## Rb2ZrBr6, (111) film, about 12 Å thick (on the ordered crystal's own axes), with Tl for the outermost Rb
PBEsol+SOC results
ionization potential: 6.75 eV

## (101̄0) CaO₂Zn surface (P3₁21), 15.7 Å film
EV93 results
ionization potential: 4.11 eV

## (010) Cu₂S₃Si surface (Fdd2), 16.5 Å film
HSE results
ionization potential: 5.95 eV

## (100) Ag₂BaS₂Se₂Sn surface (C2), 4.1 Å film
HSE results
ionization potential: 6.23 eV

## half-Heusler TiRhSb (F-43m), (110) surface, 10.7 Å film
r²SCAN+D3(BJ)-ATM results
ionization potential: 4.31 eV

## (112̄0) F₆GeLiRb surface (P312), 5.2 Å film
HISS+SOC results
ionization potential: 11.64 eV

## AgF2 (I4/mcm), (100) surface, 8.3 Å film
GGA-PBEsol results
ionization potential: 7.36 eV

## RbSnCl3 (Amm2), (010) surface, 7.6 Å film
MS0 results
remark: doubtful: the cells may differ in a second way, such as a distortion that only some of them made, so their differences needn't come from the stated change
ionization potential: 5.78 eV